Simulation summary

1. gaseous PCl2(OSiMe3), name: dichloro(trimethylsiloxy)phosphine: binary-encounter-Bethe (BEB) theory on Hartree-Fock orbitals with an ωB97M-V threshold (remark: not checked against measurements) k_ion (Maxwellian electrons, kBT = 2 eV) 3.4e-16 m³/s, k_ion (Maxwellian electrons, kBT = 3 eV) 3.2e-15 m³/s, k_ion (Maxwellian electrons, kBT = 5 eV) 2.4e-14 m³/s, k_ion (Maxwellian electrons, kBT = 10 eV) 1.4e-13 m³/s
2. an O vacancy with added 2 H near the interface of amorphous Al2O3 on amorphous InGaZnO4, 0.7 Å into the amorphous InGaZnO4 from interface 2: hybrid DFT (HSE06) (remark: one site in one model; this method missed its lab check) isotropic 1H hyperfine parameter at the most spin-polarized atom in charge state +1 336.3 MHz